Computed values

A (100) slab of ordered TiSi0.5Ge1.5 [C2, no. 5] (slab thickness = 6.4 Å) was studied in DFT-PBEsol, where its surface energy σ equals 1.7 J m-2.